1. gas-phase dissociative electron attachment e⁻ + Si(iBu)Cl2 → SiCl2⁻ + iBu: r2SCAN-D4//ωB97X-D3(BJ) (remark: not checked against measurements) 0 K thermochemical threshold energy 0.68 eV